interstitial Ni in amorphous Si$_3$N$_4$, charge state q = +1, electron chemical potential at midgap, average over the cells' most stable sites; r2SCAN+rVV10 on r2SCAN geometries (remark: not checked against measurements; a learned potential made the glass; the guest binds to a flaw of the glass in some cells); solution energy (against bulk Ni): 1.26 eV; solution energy (against a free Ni atom): -3.58 eV
In$_2$O$_3$(111) (bixbyite, Ia-3, fluorinated surface, 3.4 F/nm²), reaction In* + 3 F* + 3 HNMe2(g) → In vacancy + In(NMe2)3(g) + 3 HF(g) at a top In atom (originally bonded to 3 O and 3 F), surface unit cell of 1.78 nm²; RPBE//r2SCAN+rVV10 (remark: r2SCAN+rVV10 missed its lab check on which materials etch); overall reaction energy per atom removed: 6.00 eV
Mo(110) with half a monolayer of O adsorbed at three-fold hollows in a (2×1) pattern, O atom (bonded to C, and to 2 Mo of the surface; O-C 1.19 Å, O-surface Mo 2.36 to 2.58 Å) of intact adsorbed W(CO)6, 0.89 nm⁻² coverage; r2SCAN on r2SCAN+rVV10 geometries (remark: at best metastable, as a reacted form is lower); Bader charge of O (ground state): -1.24 e; Bader charge of O (with the core hole, counting its charge): -0.80 e; adsorbate's gain of Bader electrons with the core hole (which overstates the charge transfer): 0.70
AlCl adlayer on the Co(0001) surface, 0.85 nm² surface supercell; r2SCAN+rVV10//rev-vdW-DF2 (remark: not checked against measurements; at best metastable in rev-vdW-DF2; a forced packing, past saturation; its magnetic state may differ from rev-vdW-DF2's); mean adsorption energy per adsorbate (negative if bound) (12.9 per nm²): -2.15 eV
Si-N bond breaking in silicon nitride (modeled by the cluster SiF$_3$-NHSiH$_3$) by H2O with assistance from 1,2-ethanediamine in aqueous solution, associative pathway, 3 additional explicit waters, etchant concentration 1 mol/L; ωB97M-V/SMD//B3LYP-D4 (remark: this method missed its lab check); electronic energy of the fourth transition state relative to the separated reactants (H transfer): -78.6 kJ/mol; electronic energy of the fourth intermediate relative to the separated reactants (adduct): -87.9 kJ/mol; electronic energy of the fifth transition state relative to the separated reactants (Si-N breaks): -83.1 kJ/mol; electronic energy of the product complex relative to the separated reactants: -143.2 kJ/mol
a-HfO$_2$ (6.7 OH/nm²), intact adsorbed Si(OEt)4, 0.84 nm⁻² coverage; r2SCAN on r2SCAN+rVV10 geometries (remark: one small patch, and a learned potential made the glass; a bond of the surface opens); shift of the vacuum level by the adsorbate (relative to the adsorbate-free surface): -0.40 eV
Cu$_2$O(100) surface bearing 5.6 bridging OH groups per nm², representing the native oxide of copper, full inhibitor layer of bis(dimethylamino)dimethylsilane (bound by SiMe2(NMe2)2 + H* → SiC4H12N* + C2H7N), lateral cell area 1.43 nm², 1.4 molecules per square nanometre; HSE06-D3(BJ)//r2SCAN+rVV10 (remark: r2SCAN+rVV10 missed its lab check on layers' densities and losses); mean reaction energy per molecule: -1.43 eV; reaction energy of putting back the most weakly held molecule: -1.49 eV
gaseous Ru(Me-amd), name: (N,N'-dimethylacetamidinato)ruthenium; binary-encounter-Bethe (BEB) theory on Hartree-Fock orbitals with an ωB97M-V threshold (remark: not checked against measurements; its ionization threshold is unsure; Hartree-Fock's electronic state may differ from DFT's; a ground state's spin is unsure); electron-impact ionization rate coefficient (Maxwellian electrons, kT = 2 eV): 1.8e-15 m³/s; electron-impact ionization rate coefficient (Maxwellian electrons, kT = 3 eV): 8.9e-15 m³/s; electron-impact ionization rate coefficient (Maxwellian electrons, kT = 5 eV): 4.1e-14 m³/s; electron-impact ionization rate coefficient (Maxwellian electrons, kT = 10 eV): 1.7e-13 m³/s